Simulation summary

HSE predicts that Ni on Ga's site in wurtzite GaN (P63mc) (charge 0, spin 3/2, about C3v symmetry, nucleus: Ga with 4 N at 1.94 to 1.96 Å, 3.17 Å from the atom with the most spin, mean of 3 alike, the lower in isotropic coupling's size of 2 such) (remark: the isotropic part lacks core polarization) has an isotropic ⁶⁹Ga hyperfine coupling a of -2.93 MHz and an axial ⁶⁹Ga hyperfine coupling b (A∥ = a + 2b) of 0.83 MHz.
DD-PBE0 on HSE06 geometries gives the complex formed by a hydrogen interstitial defect and a magnesium dopant on a gallium site (H_i–Mg_Ga) in beta-gallia (charge +1, spin 1/2, on the Ga site with 6 O at a mean 2.00 Å, about C1 symmetry, nucleus: Ga with 4 O at 1.80 to 1.92 Å, 1.92 Å from the atom with the most spin) (remark: the isotropic part lacks core polarization) an isotropic ⁶⁹Ga hyperfine coupling a of -75.7 MHz and an axial ⁶⁹Ga hyperfine coupling b (A∥ = a + 2b) of 2.21 MHz.
r2SCAN on HSE06 geometries predicts that the complex formed by a missing indium atom and an aluminum dopant on a zinc site (v_In–Al_Zn) in indium gallium zinc oxide (No. 10) (Ga and Zn ordered in rows, charge -1, spin 1/2, on the In site with 6 O at a mean 2.19 Å, about Cs symmetry, nucleus: Ga with 5 O at 1.85 to 2.16 Å, 4.63 Å from the atom with the most spin, mean of 2 alike) (remark: the isotropic part lacks core polarization; in a test radical the isotropic part was over 25% off the all-electron value) has an isotropic ⁶⁹Ga hyperfine coupling a of -7.41 MHz and an axial ⁶⁹Ga hyperfine coupling b (A∥ = a + 2b) of 0.37 MHz.